DFT results

compound & space group & system & theory & result \\
\hline
krutaite (copper diselenide) & - & S$_\text{Se}$, 12.5% S & r2SCAN & mean density of states in a window of roughly ±0.4 eV centred on E$_{F}$ 0.569 states/eV per atom \\
monoclinic Pt2 S1 Se2 Te1 & Cm, no. 8 & neutral v$_\text{Te}$, 36-atom cell & PBE & mean density of states in a window of roughly ±0.4 eV centred on E$_{F}$ 0.308 states/eV per atom \\
rhombohedral N3 Nb1 Ta1 V1 & R3, no. 146 & Mo$_\text{Ta}$, 1 in 4 & PBE & mean density of states in a window of roughly ±0.4 eV centred on E$_{F}$ 0.141 states/eV per atom \\
TiIrO4 & P-421m & - & r2SCAN & mean density of states in a window of roughly ±0.4 eV centred on E$_{F}$ 0.354 states/eV per atom \\
orthorhombic Pt2 Ru1 & Immm, no. 71 & - & WC & mean density of states in a window of roughly ±0.4 eV centred on E$_{F}$ 1.443 states/eV per atom \\
tetragonal C1 N2 Ti2 Zr1 & I4mm, no. 107 & - & LDA & mean density of states in a window of roughly ±0.4 eV centred on E$_{F}$ 0.322 states/eV per atom \\
rhombohedral C2 Zr3 & R$\bar{3}$c, no. 167 & - & PBE & mean density of states in a window of roughly ±0.4 eV centred on E$_{F}$ 0.603 states/eV per atom \\
Pd6AlBBi & P-6 & neutral B interstitial, 27-atom cell & rev-vdW-DF2 & mean density of states in a window of roughly ±0.4 eV centred on E$_{F}$ 0.284 states/eV per atom \\
Hf4Se4Te3S & P3m1 & - & r2SCAN & mean density of states in a window of roughly ±0.4 eV centred on E$_{F}$ 0.127 states/eV per atom \\
orthorhombic Mo1 Si6 W2 & Immm, no. 71 & Ge$_\text{Si}$ (next to 2 Mo, 5 Si and 3 W), 8.33% Ge & PBE & mean density of states in a window of roughly ±0.4 eV centred on E$_{F}$ 0.145 states/eV per atom \\
Cr1 Mo1 O12 Re2 & - & isolated sheet & RPBE & mean density of states in a window of roughly ±0.4 eV centred on E$_{F}$ 0.144 states/eV per atom; spin polarization near the Fermi level 15.13 %; largest atomic spin magnetic moment 0.886 μ_B; ΔE$_{mix}$ vs. isostructural 2D ReMoO$_{6}$ and 2D ReCrO$_{6}$ -16.64 meV/atom \\
Hf2TiCN2 & Imm2 & - & r2SCAN & mean density of states in a window of roughly ±0.4 eV centred on E$_{F}$ 0.295 states/eV per atom \\